Calculated properties

DD-PBE0 on HSE06 geometries predicts that the vacancy–Si complex (V$_{\mathrm{P}}$–Si$_{\mathrm{In}}$) in zinc-blende InP (charge +1, spin 1/2, about Cs symmetry, nucleus: P with 4 In at 2.55 to 2.57 Å, 6.28 Å from the atom with the most spin, mean of 2 alike) (remark: the isotropic part lacks core polarization) has an isotropic ³¹P hyperfine coupling a of 33.9 MHz and an axial ³¹P hyperfine coupling b (A∥ = a + 2b) of 6.30 MHz.